| crystal | case | functional | remark | log10 k_−1 (k_−1 in s⁻¹, reverse step, ZPE-corrected) at 125 °C | log10 k_−1 (k_−1 in s⁻¹, reverse step, ZPE-corrected) at 400 °C |
|---|---|---|---|---|---|
| silicon dangling bond back-bonded to three silicon atoms near the interface of HfSiO4 with Si(001) | 0.6 Å into the Si from interface 1, the upper (001) face of Si against HfSiO4, total charge +1, reaction: Si-H + H in a bond of the channel → bare Si + H2 | r²SCAN + transition-state theory with a kT/h prefactor | one path at one site in one model; the H2 is bound to the site; the same calculation in HSE06 missed its lab check | 7.9 | 10.2 |
| an O vacancy near the interface of nitrided SiO2 on the polar faces of 4H-SiC | 0.4 Å into the amorphous SiO2 from interface 1, the Si face, (0001), of 4H-SiC against nitrided SiO2, total charge 0, reaction: Si-Si + NH3 → Si-NH2 + H-Si | HISS + transition-state theory with a kT/h prefactor | one path at one site in one model; an end point may not be fully relaxed; may include a change elsewhere in the stack; more than one step, with one saddle converged; not checked against measurements | -6.0 | 2.0 |
| Si dangling bond back-bonded to three Si atoms near the SiO2/Si(001) interface (model 3) | 0.8 Å into the Si from interface 2, total charge 0, reaction: Si• + HCl → Si-Cl + H | r²SCAN+rVV10 + transition-state theory with a kT/h prefactor | one path at one site in one model; the released atom ends up bonded, not free; may include a change elsewhere in the stack; not checked against measurements | -0.1 | 5.5 |
| O vacancy near the interface of monoclinic HfO2(001) on amorphous SiO2 | 0.5 Å into the monoclinic HfO2 from interface 2, total charge +2, reaction: H in the O vacancy + H on a nearby anion → the vacancy + H2 | HSE06 + transition-state theory with a kT/h prefactor | one path at one site in one model; an end point may not be fully relaxed; more than one step, with one saddle converged; not checked against measurements | 2.1 | 6.7 |
| As3≡Ga• dangling bond near the HfO2/GaAs(110) interface | 1.0 Å into the GaAs from interface 1, the upper (110) face of GaAs against HfO2, total charge +1, reaction: Ga-H → bare Ga + H in a nearby bond | HISS + transition-state theory with a kT/h prefactor | one path at one site in one model; the bonds that change differ from those named; not checked against measurements | 9.7 | 11.2 |
| near-interface Si dangling bond with two Si and one O back-bonds at SiO2 on Si-strained Si0.75Ge0.25(001) | 0.7 Å into the Si0.75Ge0.25 from interface 2, total charge 0, reaction: Si• + H2O → Si-OH + H | RPBE + transition-state theory with a kT/h prefactor | one path at one site in one model; the bonds that change differ from those named; the released atom ends up bonded, not free; only one step of a longer route, starting from an intermediate; not checked against measurements | 2.8 | 7.2 |
| dangling bond on an As atom bonded to two Ga atoms and one In atom close to the In0.5Ga0.5As(110)/Al2O3 interface | 1.0 Å into the In0.5Ga0.5As from interface 1, the upper (110) face of In0.5Ga0.5As against Al2O3, total charge 0, reaction: among the atoms of As• + HF, a step that breaks As-H and forms As-H | RPBE + transition-state theory with a kT/h prefactor | one path at one site in one model; a more direct path may be much lower; not checked against measurements | -12.4 | -1.8 |
| Si dangling bond (back-bonded to two Ge and one O) near the HfO2/SiO2/Si0.75Ge0.25(001) interface with Si0.75Ge0.25 strained to Si | 0.4 Å into the Si0.75Ge0.25 from interface 4, the lower (001) face of Si0.75Ge0.25 against SiO2, total charge 0, reaction: Si• + HF → Si-F + H | HSE06 + transition-state theory with a kT/h prefactor | one path at one site in one model; the released atom ends up bonded, not free; an end point may not be fully relaxed; more than one step, with one saddle converged; not checked against measurements | -19.3 | -5.9 |